| Compound | Symmetry | Theory | Result |
|---|---|---|---|
| C₁₃H₁₂N₂O | No. 2 | r²SCAN+rVV10 | shear modulus G 6.0 GPa; E-modulus 15.6 GPa; Poisson's ratio ν 0.31; ρ 1.43 g/cc; B 13.1 GPa; A_U 2.2 |
| lead indium neptunium chloride Pb₂InNpCl₈ | No. 10 | r²SCAN+rVV10 | NN Np–Cl separation 2.74 Å; NN Pb–Cl separation 2.81 Å; NN In–Cl separation 3.05 Å |